DFT results

Compound  Case  Theory  Remark  log10 of the reactive sticking coefficient at 300 °C, neglecting site blocking by the layer
the reaction Ru(CH2CHCHCH2)(PhEt)* → Ru(CH2CHCHCH2)* + PhEt* on Ru(0001) precovered with 3.8 NH per nm²  1.59 nm² cell, PhEt: ethylbenzene  harmonic transition-state theory on optB88-vdW//rev-vdW-DF2  the same calculation in rev-vdW-DF2 missed its lab check on clean surfaces' barriers; may be too fast, as any rise to the separated fragments isn't counted  0.0
reaction chd* → cyclo[CH2CHCHCHCHCH]* + H* on Mo(110) precovered with 10.7 H per nm²  1.12 nm² cell, chd: 1,3-cyclohexadiene  harmonic transition-state theory on r²SCAN+rVV10//rev-vdW-DF2  the same calculation in rev-vdW-DF2 missed its lab check on clean surfaces' barriers; any barrier to entering the layer is left out; may be too fast, as any rise to the separated fragments isn't counted  0.0
reaction Rh(cod)(Cp)* → Rh(cyclo[CH2CH2CHCHCH2CHCHCH])(Cp)* + H* on Rh(111) precovered with 7.6 O per nm²  1.57 nm² cell, cod: 1,5-cyclooctadiene  harmonic transition-state theory on optB88-vdW//rev-vdW-DF2  the same calculation in rev-vdW-DF2 missed its lab check on clean surfaces' barriers; the layer rearranges into a higher form than its reference, and a lower one may exist; the search may have missed a lower arrangement of the layer; any barrier to entering the layer is left out; may be too fast, as any rise to the separated fragments isn't counted  0.0
elementary step Al(C₂H₅)₃* → Al(C₂H₅)₂* + C₂H₅* over the Al termination of θ-CuAl₂(001) in the presence of 2.2 preadsorbed acac ligands per nm²  1.83 nm² cell, acac: acetylacetonate  harmonic transition-state theory on rev-vdW-DF2  this method missed its lab check on clean surfaces' barriers; the layer has a lower arrangement that the search missed; the surface itself rearranges; the layer rearranges into a higher form than its reference, and a lower one may exist; only an estimate, as no saddle converged; may be too fast, as any rise to the separated fragments isn't counted  -5.5